Calculated properties

Formula & Symmetry & System & Theory & Remark & Result \\
\hline
AgNiAsCl & R3m & at 20 GPa & LDA (VWN) & - & density of states within about 0.2 eV of the Fermi level 0.453 states/eV per atom; mean Fermi velocity 3.915 10⁵ m/s \\
gallium selenide GaSe & - & sheet, +0.8% biaxial strain in its plane & PBE & without LO-TO splitting & top optical phonon 291 cm-1 \\